Calculated properties

[HSE] orthorhombic ScCdRbTe3 (Cmcm): theoretical band gap = 1.85 eV
[r2SCAN+rVV10] beta-BiCsS2 (P21/c): net spin moment = 0.00 μB per atom
[GGA-PBEsol] tetragonal Al6TiSc (P4/mmm): heat of formation = -0.42 eV per atom
[r²SCAN] rhombohedral CaLi7Ge2 (R-3m): atomic volume = 17.9 Å3/atom
[HSE] monoclinic PdFeLa2O6 (C2/m): theoretical direct band gap = 1.88 eV
[r²SCAN] orthorhombic GaNiY (Pnma): hyperbolic window width ΔE = 0.00 eV, CIE 1976 a,b chroma = 7, lightness L* = 77, a* = 3, b* = 7, minimum principal-axis plasma energy ħω_p,min = 2.86 eV
[r2SCAN+rVV10] triclinic Ta2BiLaO8 (P1): atomic volume = 13.5 Å3/atom
[r²SCAN] CaThNi8B2 (P6/mmm): theoretical band gap = 0.00 eV
[GGA-PBEsol] BaAuSb (P-6m2): ρ = 8.36 g/cc, DOS at the Fermi level = 0.20 per eV per atom
[r2SCAN+rVV10] elpasolite CoKCs2F6: atomic volume = 17.0 Å3/atom
[r²SCAN] monoclinic NaOH (P21): low-frequency dielectric constant = 6.7
[isotropic Eliashberg theory in PBEsol] Ni3S2 (R32): isotropic Migdal–Eliashberg critical temperature = 0.0 K